First-principles data

When a surface Ge atom (bonded to 3 Ge, and to Ta of the adsorbate; 0.2 Å below the adsorbate-free surface's top heavy atom) beside reacted Ta(NMe2)5 (split into C8H24N4Ta (on Ge) and C2H6N (on Ge)) on clean (100) surface of germanium with p(2×2) ordering of buckled dimers (at a coverage of 0.78/nm²) is calculated with r2SCAN ΔSCF on r2SCAN+rVV10 geometries (remark: its lab check passed, but had no case like this; a 3p hole stands in for the 3d one; other products may be lower), the Ge 3d5/2 BE (vs. E$_{vac}$ of the adsorbate-free surface, one-point calibration to experiment) is 33.60 eV, the Ge 3d5/2 binding energy shift relative to the substrate peak is -0.20 eV, the Ge 3d5/2 BE shift from the substrate line (initial-state part only) is -0.22 eV and the Ge 3d5/2 final-state shift vs. the substrate line is 0.02 eV.